{"formula": "hexagonal ruthenium rhodium boride (RuRh2B3)", "sg": "#194", "xc": "DFT-r2SCAN", "net magnetic moment μ [Bohr magnetons per atom]": 0.00}
{"formula": "orthorhombic Fe2(PO4)Cl", "sg": "#70", "xc": "r2SCAN+U", "largest altermagnetic band splitting [eV]": 0.65, "mean altermagnetic spin-splitting energy ⟨ΔE⟩ [eV]": 0.212, "E(lowest non-altermagnetic order) − E(lowest altermagnetic order) [meV per magnetic atom]": 11.2}
{"formula": "orthorhombic Li2SiAs2", "sg": "#43", "xc": "DFT-HSE06", "calculated E_gap [eV]": 1.71}
{"formula": "monoclinic potassium gallium telluride (K2Ga2Te3)", "sg": "#12", "xc": "DFT-HSE06", "calculated minimum direct energy gap [eV]": 1.80}
{"formula": "monoclinic iron(III) antimonate", "sg": "#13", "xc": "DFT-r2SCAN", "density [g/cm3]": 5.41, "E_hull (compound itself excluded from the hull) [meV per atom]": 62, "energy of cohesion [eV per atom]": 4.64, "observed": "FeSbO4 (rutile, P42/mnm): density 6 g/cm³ (powder)"}
{"formula": "monoclinic nickel zinc boride (Ni2ZnB)", "sg": "#12", "xc": "DFT-r2SCAN", "ΔEf [eV per atom]": -0.29}
{"formula": "ε-ZrH2", "sg": "I4/mmm", "xc": "DFT-PBE", "density [g/cm3]": 5.61, "E_hull (compound itself excluded from the hull) [meV per atom]": -80, "energy of cohesion [eV per atom]": 4.15, "DOS(EF) [per eV per atom]": 0.20, "observed": "density 5.6 g/cm³ (298 K), cohesive energy 4.19 eV per atom"}
{"formula": "orthorhombic copper tantalum telluride (CuTaTe3)", "sg": "#62", "xc": "r2SCAN+D4", "volume per atom [Å^3/atom]": 26.4}